Crystal  Symmetry  Method  5d-projected local density of states at the Fermi level per eV per barium atom  5d-projected local density of states at the Fermi level per eV per lanthanum atom  4f-projected local density of states at the Fermi level per eV per lanthanum atom  3d-projected local density of states at the Fermi level per eV per cobalt atom  2p-projected local density of states at the Fermi level per eV per oxygen atom
BaLaCoO4 (barium lanthanum cobalt oxide)  Cm  r2SCAN+U  0.013  0.013  0.005  0.23  0.13